Computed values

| Compound | Symmetry | System | Theory | Result |
|---|---|---|---|---|
| Sr$_6$IrPt | Amm2 | - | r2SCAN+rVV10 | permittivity at 633 nm (ε1) -3.7; permittivity at 633 nm (ε2) 11 |
| Sc$_4$Ru$_2$ZnSn | R$\bar{3}$m | ruthenium-99 Mössbauer spectra | r2SCAN | isomer shift against Ru metal (Ru) -0.02 mm/s; quadrupole coupling (Ru) -0.05 mm/s; field gradient Vzz (Ru) -0.60 ×10²¹ V/m²; field gradient's asymmetry (Ru) 0.00 |
| Zr$_6$IrZn | R$\bar{3}$ | - | r2SCAN | states at Fermi level with spin-orbit coupling 1.05 per eV per atom; cohesive energy with spin-orbit coupling 5.46 eV/atom |
| Ba2SrO3 | Immm | - | r2SCAN | mean Bader basin volume (Ba) 24.4 Å³; mean Bader basin volume (Sr) 17.8 Å³; mean Bader basin volume (O) 17.6 Å³ |
| Ac$_3$PuO$_7$ | Cmcm | - | r2SCAN+U | energy of formation -3.61 eV/atom |
| VMo$_2$Si | Ama2 | - | r2SCAN | bulk modulus 249 GPa |
| Sc$_5$Ga$_2$Te | I4/mcm | - | r2SCAN | electrons per atom (filled shells, Sc 3d) 1.9; band centre from the Fermi level (filled shells, Sc 3d) -1.44 eV; electrons per atom (filled shells, Ga 4s) 1.2; band centre from the Fermi level (filled shells, Ga 4s) -6.48 eV; electrons per atom (filled shells, Ga 4p) 2.8; band centre from the Fermi level (filled shells, Ga 4p) -1.97 eV |
| MgRh$_3$Ga$_2$ | P6/mmm | - | r2SCAN | unscreened plasma energy of free electrons 5.16 eV; least unscreened plasma energy over polarisations 3.32 eV; lowest plasmon 14.66 eV; plasmonic quality −ε1/ε2 at 633 nm 0.67; sunlight absorbed by an opaque piece 34 %; daylight through a 10 nm film 30 % |
| Zr$_3$Cu$_4$Si$_4$ | Immm | - | r2SCAN | states at the Fermi level per eV per atom of its element (Zr 4d) 0.70; states at the Fermi level per eV per atom of its element (Cu 3d) 0.092; states at the Fermi level per eV per atom of its element (Si 3p) 0.13 |
| Cu$_2$GeSiAs$_4$ | I$\bar{4}$ | - | r2SCAN | colour CIELAB (L*) 58; colour CIELAB (a*) 2; colour CIELAB (b*) -7; colour CIELAB (C*) 8 |
| Rb$_4$InNp$_3$S$_8$ | R$\bar{3}$m | - | r2SCAN+rVV10 | volume 27.9 Å³/atom |
| La2PdPt | Amm2 | - | r2SCAN | mean interband ε2 from 800 to 2500 nm 17 |